RPBE on rescaled rev-vdW-DF2 geometries gives H adsorbed on Cu(100) (hydrogen in the energetically favored site, area density 1.7 nm⁻²) (remark: the same calculation in rev-vdW-DF2 missed its lab check on pure metals) a dissociative adsorption energy of gaseous H₂ per H atom (negative for exothermic adsorption) of 0.05 eV.
RPBE on rescaled rev-vdW-DF2 geometries gives atomic F on the Si-terminated Mo3Si(110) surface (1.5 F atoms/nm², most stable site) (remark: the same calculation in rev-vdW-DF2 missed its lab check on pure metals) an adsorption energy (F taken from gaseous HF minus ½ H2, negative if exothermic) of -0.97 eV.